First-principles data

Crystal & Symmetry & Functional & Result \\
\hline
orthorhombic CaLaPdAu & No. 38 & r2SCAN & V/N 25 Å³ per atom \\
cubic LiBC$_4$P$_4$ & No. 215 & r2SCAN & hole effective mass (harmonic mean over directions) 3.003 m_e \\